Simulation summary

Calculations on GdVOSe2 [C2/m] with r2SCAN meta-GGA yield a shortest V–O bond length of 2.00 angstrom, a shortest Gd–O bond length of 2.30 angstrom and a shortest V–Se bond length of 2.54 angstrom. Calculations on NaCaInBr6 [P-31c] with r2SCAN+rVV10 yield a VB1–VB2 splitting of 0.00 eV. With r2SCAN meta-GGA, we obtain for MnInTiS<sub>3</sub> [Cmcm, No. 63] an In NQCC (absolute value) of 81.9 MHz, a highest In NQR frequency of 13.6 MHz, an electric field gradient V<sub>zz</sub> at Ti of 1.49 ×10²¹ V/m², a quadrupole asymmetry parameter for titanium of 0.45, a Ti NQCC (absolute value) of 8.88 MHz and a highest Ti NQR frequency of 1.86 MHz. With r2SCAN meta-GGA, we obtain for the 99Ru Mössbauer spectrum of Sc6RuP2 [P-62m] a δ<sub>IS</sub> (Ru, rel. to Ru metal) of 0.32 mm/s, a quadrupolar coupling constant at the Ru nucleus of 0.70 mm/s, an electric field gradient V<sub>zz</sub> at Ru of 9.03 ×10²¹ V/m² and a quadrupole asymmetry parameter for ruthenium of 0.00. With r2SCAN meta-GGA, we obtain for Na<sub>4</sub>Rh<sub>3</sub>IrS<sub>8</sub> [R-3m, No. 166] an E<sub>form</sub> of -0.91 eV atom⁻¹. Calculations on Sc<sub>3</sub>Zr<sub>2</sub>Si<sub>3</sub> [P6<sub>3</sub>/mcm, No. 193] with r2SCAN meta-GGA yield an electric field gradient V<sub>zz</sub> at Sc of -2.52 ×10²¹ V/m², a quadrupole asymmetry parameter for scandium of 0.70, a Sc NQCC (absolute value) of 13.4 MHz, a highest Sc NQR frequency of 2.73 MHz, an electric field gradient V<sub>zz</sub> at Zr of -2.21 ×10²¹ V/m² and a quadrupole asymmetry parameter for zirconium of 0.00. With r2SCAN+rVV10, we obtain for BiSn<sub>5</sub>Se<sub>6</sub> [C2/m, No. 12] a plasma energy ħω_p of 3.43 eV, a v<sub>F</sub>,rms of 6.91 ×10⁵ m/s, a resistivity–mean free path product (ρλ) of 30.8 ×10⁻¹⁶ Ω m², a lowest plasma frequency ω<sub>p</sub> of 2.63 eV, a Drude plasma energy (maximum over directions) of 4.43 eV and a product of resistivity and electron mean free path along the most favourable axis of 19.5 ×10⁻¹⁶ Ω m². Calculations on Ca<sub>12</sub>Bi<sub>4</sub>N<sub>3</sub>S [Im-3m, No. 229] with r2SCAN+rVV10 yield an unscreened free-electron (Drude) plasma energy of 2.13 eV, a lowest bulk plasmon energy of 0.85 eV, an energy width of the transparent range above the plasmon of 0.00 eV, a solar-weighted absorptance of an optically thick sample of 71 %, a daylight transmission at 10 nm thickness of 54 % and an absorptive part ε<sub>2</sub> of the interband dielectric function averaged from 800 to 2500 nm of 2.8.